formula & system & theory & remark & harmonic wavenumber [cm⁻¹] & harmonic frequency with H replaced by D [cm⁻¹] \\
\hline
α-cristobalite SiO2(101) with 4.9 single silanols per nm² & band of the C-C stretch of CH3 bonded to C (mixed with the rock of CH3 bonded to C; the higher in wavenumber of 2 such; one mode per cell) at the reacting site after the step O-HfCl3* + iPrOH → O-HfCl2(OiPr)* + HCl (earlier: HfCl4 binds at O-H and loses Cl as HCl), 1.6 nm² cell & r2SCAN+rVV10 & such values missed their lab check in r2SCAN+rVV10; the product may have lower forms & 1151 & 913 \\